Relaxed structures from a DFT study of CH3 adsorbed on Si-terminated NiSi2(111) precovered with 1.7 PF3 per nm²

They can include metastable forms and reference structures, such as a clean host or a free molecule. Learned potentials proposed many of the starting structures, and made any amorphous part.

A slab (CF6H3Ni36P2Si72), relaxed in rev-vdW-DF2 with the first 54 atoms held:
120
Lattice="11.5344 0 0 -5.7672 9.9891 0 0 0 27.5" pbc="T T F"
Si 0 2.22 6
Si 3.845 2.22 6
Si 7.69 2.22 6
Si -1.922 5.55 6
Si 1.922 5.55 6
Si 5.767 5.55 6
Si -3.845 8.879 6
Si 0 8.879 6
Si 3.845 8.879 6
Ni 1.922 1.11 6.785
Ni 5.767 1.11 6.785
Ni 9.612 1.11 6.785
Ni 0 4.44 6.785
Ni 3.845 4.44 6.785
Ni 7.69 4.44 6.785
Ni -1.922 7.769 6.785
Ni 1.922 7.769 6.785
Ni 5.767 7.769 6.785
Si 0 0 7.57
Si 3.845 0 7.57
Si 7.69 0 7.57
Si -1.922 3.33 7.57
Si 1.922 3.33 7.57
Si 5.767 3.33 7.57
Si -3.845 6.659 7.57
Si 0 6.659 7.57
Si 3.845 6.659 7.57
Si 1.922 1.11 9.139
Si 5.767 1.11 9.139
Si 9.612 1.11 9.139
Si 0 4.44 9.139
Si 3.845 4.44 9.139
Si 7.69 4.44 9.139
Si -1.922 7.769 9.139
Si 1.922 7.769 9.139
Si 5.767 7.769 9.139
Ni 0 0 9.924
Ni 3.845 0 9.924
Ni 7.69 0 9.924
Ni -1.922 3.33 9.924
Ni 1.922 3.33 9.924
Ni 5.767 3.33 9.924
Ni -3.845 6.659 9.924
Ni 0 6.659 9.924
Ni 3.845 6.659 9.924
Si 0 2.22 10.709
Si 3.845 2.22 10.709
Si 7.69 2.22 10.709
Si -1.922 5.55 10.709
Si 1.922 5.55 10.709
Si 5.767 5.55 10.709
Si -3.845 8.879 10.709
Si 0 8.879 10.709
Si 3.845 8.879 10.709
Si -1.887 3.309 12.274
Si 1.955 3.311 12.281
Si 5.799 3.31 12.274
Si -3.812 6.641 12.264
Si 0.035 6.639 12.274
Si 3.877 6.639 12.275
Si -5.733 9.972 12.275
Si -1.889 9.971 12.274
Si 1.955 9.97 12.282
Ni 0.036 2.199 13.071
Ni 3.88 2.2 13.069
Ni 7.726 2.208 13.055
Ni -1.891 5.531 13.051
Ni 1.958 5.528 13.072
Ni 5.808 5.532 13.052
Ni -3.809 8.854 13.053
Ni 0.029 8.854 13.055
Ni 3.887 8.855 13.056
Si 1.961 1.083 13.841
Si 0.033 4.42 13.841
Si 3.888 4.42 13.84
Si 5.808 1.086 13.851
Si 9.647 1.086 13.853
Si 7.727 4.425 13.854
Si -1.89 7.744 13.853
Si 5.811 7.744 13.854
Si 1.96 7.751 13.853
Si 7.745 2.227 15.438
Si -1.866 5.517 15.433
Si 5.82 5.517 15.432
Si 0.021 8.827 15.437
Si 3.934 8.828 15.438
Si -3.79 8.852 15.434
Si 0.051 2.186 15.478
Si 3.904 2.185 15.475
Si 1.978 5.523 15.478
Ni 1.978 1.064 16.124
Ni 0.04 4.416 16.124
Ni 3.915 4.416 16.121
Ni 5.835 1.069 16.152
Ni 9.654 1.07 16.155
Ni 7.744 4.419 16.168
Ni -1.878 7.732 16.167
Ni 5.833 7.732 16.168
Ni 1.978 7.753 16.155
Si 1.977 9.957 16.808
Si -1.86 3.297 16.917
Si 1.979 3.299 16.926
Si 5.812 3.295 16.913
Si -3.789 6.629 16.857
Si 0.058 6.622 16.917
Si 3.894 6.619 16.914
Si -5.708 9.966 16.916
Si -1.872 9.966 16.916
C 1.978 3.31 18.815
H 1.08 2.795 19.19
H 2.876 2.794 19.189
H 1.98 4.349 19.18
P 1.975 9.969 19.166
F 7.738 1.367 19.895
F 5.828 5.403 19.926
F 0.778 9.269 19.902
F 3.182 9.28 19.897
F 8.019 4.471 20.234
P 7.309 5.897 20.247
F 7.138 6.022 21.83

A slab (CF6H3Ni36P2Si72), relaxed in rev-vdW-DF2 with the first 54 atoms held:
120
Lattice="11.5344 0 0 -5.7672 9.9891 0 0 0 27.5" pbc="T T F"
Si 0 2.22 6
Si 3.845 2.22 6
Si 7.69 2.22 6
Si -1.922 5.55 6
Si 1.922 5.55 6
Si 5.767 5.55 6
Si -3.845 8.879 6
Si 0 8.879 6
Si 3.845 8.879 6
Ni 1.922 1.11 6.785
Ni 5.767 1.11 6.785
Ni 9.612 1.11 6.785
Ni 0 4.44 6.785
Ni 3.845 4.44 6.785
Ni 7.69 4.44 6.785
Ni -1.922 7.769 6.785
Ni 1.922 7.769 6.785
Ni 5.767 7.769 6.785
Si 0 0 7.57
Si 3.845 0 7.57
Si 7.69 0 7.57
Si -1.922 3.33 7.57
Si 1.922 3.33 7.57
Si 5.767 3.33 7.57
Si -3.845 6.659 7.57
Si 0 6.659 7.57
Si 3.845 6.659 7.57
Si 1.922 1.11 9.139
Si 5.767 1.11 9.139
Si 9.612 1.11 9.139
Si 0 4.44 9.139
Si 3.845 4.44 9.139
Si 7.69 4.44 9.139
Si -1.922 7.769 9.139
Si 1.922 7.769 9.139
Si 5.767 7.769 9.139
Ni 0 0 9.924
Ni 3.845 0 9.924
Ni 7.69 0 9.924
Ni -1.922 3.33 9.924
Ni 1.922 3.33 9.924
Ni 5.767 3.33 9.924
Ni -3.845 6.659 9.924
Ni 0 6.659 9.924
Ni 3.845 6.659 9.924
Si 0 2.22 10.709
Si 3.845 2.22 10.709
Si 7.69 2.22 10.709
Si -1.922 5.55 10.709
Si 1.922 5.55 10.709
Si 5.767 5.55 10.709
Si -3.845 8.879 10.709
Si 0 8.879 10.709
Si 3.845 8.879 10.709
Si -1.886 3.308 12.275
Si 1.955 3.311 12.283
Si 5.799 3.309 12.275
Si -3.812 6.641 12.268
Si 0.037 6.639 12.275
Si 3.876 6.639 12.275
Si -5.734 9.973 12.275
Si -1.888 9.973 12.275
Si 1.954 9.97 12.285
Ni -1.887 5.529 13.044
Ni 5.804 5.53 13.046
Ni -3.809 8.858 13.045
Ni 0.035 2.198 13.068
Ni 3.881 2.199 13.068
Ni 7.725 2.208 13.058
Ni 1.959 5.531 13.068
Ni 0.028 8.854 13.059
Ni 3.887 8.855 13.059
Si 1.96 1.087 13.841
Si 0.038 4.418 13.841
Si 3.884 4.419 13.841
Si 5.807 1.087 13.858
Si 9.648 1.088 13.858
Si 7.728 4.427 13.852
Si -1.893 7.742 13.854
Si 1.96 7.75 13.859
Si 5.813 7.743 13.853
Si 7.745 2.233 15.444
Si -1.842 5.504 15.425
Si 5.799 5.504 15.426
Si 0.015 8.825 15.445
Si 3.939 8.825 15.445
Si -3.789 8.877 15.426
Si 0.05 2.185 15.477
Si 3.906 2.186 15.478
Si 1.979 5.524 15.477
Ni 1.978 1.07 16.125
Ni 0.049 4.412 16.125
Ni 3.909 4.413 16.125
Ni 5.833 1.072 16.158
Ni 9.657 1.072 16.158
Ni 7.746 4.428 16.161
Ni -1.885 7.727 16.163
Ni 5.84 7.728 16.162
Ni 1.978 7.751 16.159
Si -3.789 6.628 16.824
Si 1.978 9.958 16.802
Si -1.862 3.303 16.933
Si 1.979 3.298 16.933
Si 5.817 3.305 16.934
Si 0.053 6.621 16.934
Si 3.901 6.621 16.933
Si -5.705 9.96 16.934
Si -1.876 9.96 16.935
C 1.983 3.3 18.823
H 1.085 2.782 19.197
H 2.881 2.78 19.192
H 1.985 4.338 19.193
P 7.707 6.62 19.248
P 1.975 9.971 19.153
F 7.741 1.374 19.883
F 0.775 9.281 19.896
F 3.177 9.284 19.896
F -2.635 5.928 20.006
F 6.496 5.913 19.959
F -3.848 8.003 19.998

A slab (CF6H3Ni36P2Si72), relaxed in rev-vdW-DF2 with the first 54 atoms held:
120
Lattice="11.5344 0 0 -5.7672 9.9891 0 0 0 27.5" pbc="T T F"
Si 0 2.22 6
Si 3.845 2.22 6
Si 7.69 2.22 6
Si -1.922 5.55 6
Si 1.922 5.55 6
Si 5.767 5.55 6
Si -3.845 8.879 6
Si 0 8.879 6
Si 3.845 8.879 6
Ni 1.922 1.11 6.785
Ni 5.767 1.11 6.785
Ni 9.612 1.11 6.785
Ni 0 4.44 6.785
Ni 3.845 4.44 6.785
Ni 7.69 4.44 6.785
Ni -1.922 7.769 6.785
Ni 1.922 7.769 6.785
Ni 5.767 7.769 6.785
Si 0 0 7.57
Si 3.845 0 7.57
Si 7.69 0 7.57
Si -1.922 3.33 7.57
Si 1.922 3.33 7.57
Si 5.767 3.33 7.57
Si -3.845 6.659 7.57
Si 0 6.659 7.57
Si 3.845 6.659 7.57
Si 1.922 1.11 9.139
Si 5.767 1.11 9.139
Si 9.612 1.11 9.139
Si 0 4.44 9.139
Si 3.845 4.44 9.139
Si 7.69 4.44 9.139
Si -1.922 7.769 9.139
Si 1.922 7.769 9.139
Si 5.767 7.769 9.139
Ni 0 0 9.924
Ni 3.845 0 9.924
Ni 7.69 0 9.924
Ni -1.922 3.33 9.924
Ni 1.922 3.33 9.924
Ni 5.767 3.33 9.924
Ni -3.845 6.659 9.924
Ni 0 6.659 9.924
Ni 3.845 6.659 9.924
Si 0 2.22 10.709
Si 3.845 2.22 10.709
Si 7.69 2.22 10.709
Si -1.922 5.55 10.709
Si 1.922 5.55 10.709
Si 5.767 5.55 10.709
Si -3.845 8.879 10.709
Si 0 8.879 10.709
Si 3.845 8.879 10.709
Si -1.891 3.312 12.275
Si 1.956 3.311 12.262
Si 5.804 3.308 12.278
Si -3.814 6.639 12.279
Si 0.031 6.643 12.279
Si 3.88 6.633 12.274
Si -5.744 9.967 12.28
Si -1.894 9.971 12.277
Si 1.954 9.968 12.279
Ni 0.039 2.207 13.046
Ni 1.961 5.519 13.048
Ni 3.872 2.204 13.056
Ni 7.733 2.193 13.072
Ni -1.889 5.528 13.06
Ni 5.802 5.524 13.068
Ni 3.87 8.845 13.066
Ni -3.816 8.861 13.065
Ni 0.03 8.866 13.058
Si 5.8 1.096 13.832
Si 9.659 1.079 13.847
Si 0.037 4.421 13.847
Si -1.887 7.744 13.847
Si 1.943 7.737 13.844
Si 1.957 1.091 13.851
Si 3.882 4.417 13.856
Si 7.725 4.413 13.859
Si 5.801 7.742 13.854
Si 0.051 2.234 15.419
Si 3.88 2.191 15.437
Si -1.894 5.502 15.446
Si 2.007 5.496 15.425
Si 7.755 2.18 15.477
Si 5.818 5.519 15.455
Si -3.77 8.837 15.45
Si 3.856 8.817 15.465
Si 0.044 8.889 15.458
Ni 5.804 1.101 16.119
Ni 9.69 1.067 16.134
Ni 1.944 7.717 16.139
Ni 1.964 1.082 16.159
Ni 0.053 4.424 16.159
Ni 3.902 4.405 16.174
Ni 7.744 4.404 16.173
Ni -1.865 7.733 16.159
Ni 5.816 7.738 16.16
Si 0.052 6.628 16.83
Si -5.719 9.961 16.821
Si -1.86 3.273 16.93
Si 1.964 3.297 16.909
Si 5.815 3.291 16.882
Si -3.797 6.629 16.911
Si 3.877 6.64 16.938
Si -1.867 9.967 16.921
Si 1.97 9.96 16.94
C 7.655 0.036 18.83
H 7.787 1.077 19.164
P -0.278 6.422 19.192
H 0.905 9.67 19.174
P -5.386 9.78 19.171
H 2.674 9.396 19.272
F -1.497 5.568 19.695
F -4.061 9.132 19.717
F 0.413 1.152 19.959
F 0.88 5.725 19.996
F -0.473 7.704 20.09
F 5.098 9.004 20.053

A slab (CF6H3Ni36P2Si72), relaxed in rev-vdW-DF2 with the first 54 atoms held:
120
Lattice="11.5344 0 0 -5.7672 9.9891 0 0 0 27.5" pbc="T T F"
Si 0 2.22 6
Si 3.845 2.22 6
Si 7.69 2.22 6
Si -1.922 5.55 6
Si 1.922 5.55 6
Si 5.767 5.55 6
Si -3.845 8.879 6
Si 0 8.879 6
Si 3.845 8.879 6
Ni 1.922 1.11 6.785
Ni 5.767 1.11 6.785
Ni 9.612 1.11 6.785
Ni 0 4.44 6.785
Ni 3.845 4.44 6.785
Ni 7.69 4.44 6.785
Ni -1.922 7.769 6.785
Ni 1.922 7.769 6.785
Ni 5.767 7.769 6.785
Si 0 0 7.57
Si 3.845 0 7.57
Si 7.69 0 7.57
Si -1.922 3.33 7.57
Si 1.922 3.33 7.57
Si 5.767 3.33 7.57
Si -3.845 6.659 7.57
Si 0 6.659 7.57
Si 3.845 6.659 7.57
Si 1.922 1.11 9.139
Si 5.767 1.11 9.139
Si 9.612 1.11 9.139
Si 0 4.44 9.139
Si 3.845 4.44 9.139
Si 7.69 4.44 9.139
Si -1.922 7.769 9.139
Si 1.922 7.769 9.139
Si 5.767 7.769 9.139
Ni 0 0 9.924
Ni 3.845 0 9.924
Ni 7.69 0 9.924
Ni -1.922 3.33 9.924
Ni 1.922 3.33 9.924
Ni 5.767 3.33 9.924
Ni -3.845 6.659 9.924
Ni 0 6.659 9.924
Ni 3.845 6.659 9.924
Si 0 2.22 10.709
Si 3.845 2.22 10.709
Si 7.69 2.22 10.709
Si -1.922 5.55 10.709
Si 1.922 5.55 10.709
Si 5.767 5.55 10.709
Si -3.845 8.879 10.709
Si 0 8.879 10.709
Si 3.845 8.879 10.709
Si -1.891 3.309 12.275
Si 1.954 3.31 12.263
Si 5.802 3.311 12.275
Si -3.811 6.64 12.279
Si 0.033 6.643 12.273
Si 3.878 6.641 12.276
Si -5.736 9.969 12.276
Si -1.888 9.967 12.273
Si 1.956 9.97 12.279
Ni 3.876 2.201 13.049
Ni 0.041 2.204 13.054
Ni 7.723 2.199 13.066
Ni -1.881 5.528 13.059
Ni 1.956 5.523 13.052
Ni 5.8 5.527 13.062
Ni -3.807 8.861 13.059
Ni 0.037 8.859 13.069
Ni 3.879 8.857 13.067
Si 5.8 1.091 13.838
Si 9.652 1.09 13.835
Si 3.878 4.415 13.844
Si 1.959 7.742 13.839
Si 5.808 7.748 13.849
Si 1.961 1.089 13.853
Si 0.039 4.418 13.859
Si 7.73 4.42 13.851
Si -1.886 7.746 13.859
Si 0.057 2.192 15.435
Si 3.898 2.187 15.429
Si -1.859 5.516 15.448
Si 1.975 5.518 15.433
Si -3.787 8.852 15.446
Si 7.746 2.188 15.473
Si 5.815 5.511 15.451
Si 0.057 8.849 15.475
Si 3.9 8.845 15.473
Ni 5.811 1.086 16.12
Ni 9.68 1.086 16.113
Ni 3.888 4.401 16.138
Ni 7.751 4.415 16.147
Ni 1.978 7.725 16.12
Ni 5.831 7.734 16.146
Ni 1.978 1.08 16.157
Ni 0.058 4.407 16.168
Ni -1.87 7.736 16.163
Si -1.868 3.284 16.901
Si 1.978 3.296 16.872
Si 5.816 3.292 16.905
Si -3.788 6.628 16.879
Si 0.066 6.633 16.899
Si 3.889 6.627 16.907
Si -5.725 9.964 16.884
Si -1.859 9.969 16.895
Si 1.981 9.96 16.927
C 1.977 9.963 18.815
H 7.74 1.012 19.185
H 1.082 9.443 19.19
H 2.877 9.449 19.189
P 5.667 5.382 19.348
F -3.792 9.015 19.77
F 4.448 4.63 20.05
F 1.262 1.285 20.159
F 6.84 4.686 20.18
F 5.592 6.724 20.228
P -5.112 9.8 20.209
F -4.967 9.573 21.778
